{"formula": "monoclinic PdCuZn₄", "sg": "C2/m, #12", "xc": "DFT-r2SCAN", "⟨d⟩ from the Pd site to its 12 NNs [Å]": 2.672}